Simulation summary

| crystal | theory | remark | adsorption Gibbs free energy ΔG_ads(T, p) at T = 200 °C and p = 10 Pa, harmonic approximation [eV] | adsorption Gibbs free energy ΔG_ads(T, p) at T = 300 °C and p = 10 Pa, harmonic approximation [eV] | adsorption Gibbs free energy ΔG_ads(T, p) at T = 400 °C and p = 10 Pa, harmonic approximation [eV] |
|---|---|---|---|---|---|
| SiH₃I on the Si/Ti-terminated (0001) surface of Ti₅Si₃ | optB88-vdW//rev-vdW-DF2 | the same calculation in rev-vdW-DF2 missed its lab check on binding energies; the program warned about an electronic state; an adsorbate has partly split | -1.52 | -1.26 | -1.00 |
| CO₂ adsorbate on RuAl(100), Al-terminated | rev-vdW-DF2 | this method missed its lab check on binding energies | -0.46 | -0.20 | 0.05 |